| crystal | symmetry | functional | result |
|---|---|---|---|
| Al2ScSr3O8 | C2/c, #15 | DFT-r2SCAN | quadrupole coupling size (Al) 2.71 MHz; highest NQR line (Al) 0.800 MHz |
| Zn2Pd8S | Immm, #71 | DFT-r2SCAN | quadrupole coupling size (S) 3.33 MHz; highest NQR line (S) 1.71 MHz |